* c-indium(III) oxide, K(i) center, most stable configuration on the diffusion path: r2SCAN (remark: a rival form or path lies close; not checked against measurements) relaxation volume at charge +1, Fermi level at the top of the valence band 20.1 Å³, relaxation volume (charge state +1, electron reservoir at the CBM) 25.5 Å³
* monoclinic hafnia (P21/c, no. 14), F(O)–V(O) complex, global-minimum configuration found for each charge state: DD-r2SCAN (remark: the pair may not be bound; not checked against measurements) relaxation volume at charge +2, Fermi level at the top of the valence band -2.3 Å³, relaxation volume (charge state +2, electron reservoir at the CBM) 0.2 Å³
* carbon-depositing step CHC* → CH* + C* on mixed aluminum/rhodium-terminated RhAl(110): rev-vdW-DF2 (remark: not checked against measurements) surface reaction energy ΔE, each adsorbate in its own cell 1.53 eV
* elementary step AlHF* → AlH* + F* on the Al-terminated (110) surface of γ-TiAl: RPBE//rev-vdW-DF2 (remark: this method puts whole depositions too far uphill) surface reaction energy ΔE, each adsorbate in its own cell 0.33 eV
* the reaction SiF2CH3* → SiFCH3* + F* on Si-terminated CoSi2(111): harmonic transition-state theory on optB88-vdW//rev-vdW-DF2 (remark: the same calculation in rev-vdW-DF2 missed its lab check on barriers) lg(k_fwd/s⁻¹) at 200 °C 7.0, lg(k_fwd/s⁻¹) at 300 °C 7.9, lg(k_fwd/s⁻¹) at 400 °C 8.6, log₁₀(k_−1/s⁻¹), reverse step, per site with θ = 1 for each reacting adsorbate, T = 300 °C 11.0
* amorphous SiO2 surface with an OH density of 4.1 nm⁻², reaction O-H* + RuO4 → O-RuO3(OH)* at a full inhibitor layer of benzotriazole (bound by benzotriazole + OH* → C6H4N3* + H2O; 2.1 per nm²), surface cell area 1.45 nm², p = 10 Pa: transition-state theory on rev-vdW-DF2//r2SCAN+rVV10 (remark: not checked against measurements; one patch of a glass that a learned potential made; the product can fall back, so it assumes a further step that takes 1 s; the slab has a lower form; with estimated vibrations) log10 of the net rate per site in s⁻¹ at 150 °C, for this reaction in the absence of competing ones -22.6, log10 of the net rate per site in s⁻¹ at 250 °C, for this reaction in the absence of competing ones -20.6, log10 of the net rate per site in s⁻¹ at 350 °C, for this reaction in the absence of competing ones -19.2
* gas-phase reaction TaF4(OSiMe3) → TaF4 + OSiMe3: PBE0-D3(BJ) (remark: not checked against measurements) BDE at 298 K 508.7 kJ/mol, ΔS_rxn at 298 K and 1 bar 170 J/(mol K)
* polar orthorhombic (Pca21) ZrO2 with Mg on 3.12% of the cation sites and compensating vacancies on 1.56% of the O sites, coherently strained (111) film, +1% biaxial, disorder represented by one Zr31MgO63 quasirandom cell, single ferroelectric domain, 1-axis long, 3-axis parallel to the fluorite-referenced polarization: LDA (remark: not checked against measurements) elastic stiffness constant C44 76 GPa, elastic stiffness constant C55 75 GPa, elastic stiffness constant C66 111 GPa
* Mo (Im-3m), free-standing 1.12 nm thick (110) film, 5 atomic layers, with 7.1 N atoms/nm² adsorbed in an ordered layer on the top face, 300 K, current along [001]: r2SCAN (remark: not checked against measurements) ballistic conductance per width G/W at -0.2 eV relative to the Fermi level 14.1 G₀/nm, ballistic conductance per width G/W at -0.1 eV relative to the Fermi level 13.7 G₀/nm, ballistic conductance per width G/W at +0.1 eV relative to the Fermi level 11.1 G₀/nm, ballistic conductance per width G/W at +0.2 eV relative to the Fermi level 12.1 G₀/nm
* amorphous ZrO2 network, one He atom, at the bottleneck of one simulation cell, within a ring of 4 Zr and 4 O, centered 1.62 Å from the nearest atom of the unperturbed glass, shortest contact He···O 1.90 Å: r2SCAN on r2SCAN+rVV10 geometries (remark: not checked against measurements; a learned potential made the glass) permeation barrier (highest point on the lowest-barrier path through the glass, relative to the free gas) 1.62 eV, overall diffusion barrier along the optimal minimum-energy path (MEP) through the glass, referenced to the lowest-energy site 1.39 eV
* Ca4Ni4Ge3 (Cmcm), r2SCAN structure, axes a < b < c: LAK areal ballistic conductance for transport normal to the (111) plane 0.481 ×10¹⁵ S/m²
* Si(100)-(2×1), with one OH and one H on each dimer, and every OH on the same side of the row, Mo atom (in Cl2MoO2; bonded to 2 O and 2 Cl, and to Si of the surface) of reacted MoO2Cl2 (inserted into a surface Si-Si bond), coverage 0.85 per nm²: r2SCAN on r2SCAN+rVV10 geometries (remark: other products may be lower; less sure, as electrons probably drifted into a level that the hole pulls down) QTAIM charge of Mo in the presence of the core hole, including the hole's charge 1.64 e, ΔN_Bader of the adsorbate (core-hole state minus ground state, overestimates charge transfer) 0.96